- gaseous BH, name: boron monohydride: binary-encounter-Bethe (BEB) theory on Hartree-Fock orbitals with an ωB97M-V threshold (remark: this method missed its lab check) peak electron-impact total ionization cross section (TICS) 2.88 Å²
- solid Os(cod)(C7H7F) (C7H7F has SMILES Cc1ccc(F)cc1), disordered molecular solid treated as ordered, P21/c symmetry, primitive cell of 4 formula units, packing assumed from the corresponding ruthenium compound: rev-vdW-DF2 (remark: this method missed its lab check on differences between like compounds; probably too high, as the crystal has no thermal expansion or disorder) sublimation entropy ΔS_sub at 298 K and 1 bar 217 J/(mol K)
- a shorted capacitor of polar (Pca21) Hf0.5Zr0.5O2 (001) between W(110) electrodes, 8 cation planes thick, ordered alloy, bcc W strained to fit the film, abrupt single-domain model, polarization counted from cubic fluorite, with Ta in place of all the outermost cations and 1/2 O added for each outermost cation at its top interface, polarized away from the top interface: RPBE on r2SCAN+rVV10 geometries (remark: not checked against measurements) top-contact Schottky barrier for electrons minus that of the stoichiometric contact 0.43 eV
- wurtzite GaN [P6_3mc], complex formed by Ge on the Ga site and a native N interstitial (Ge_Ga–N_i), N↑ − N↓ equivalent to 2 μB at q = +2 and 1 μB at q = +1: r2SCAN meta-GGA (remark: the pair isn't bound at some charges; such energies were too low in their lab check) vertical emission energy for radiative electron capture at charge state +2 0.92 eV, vertical photoionisation energy for hole release from charge state +2 1.44 eV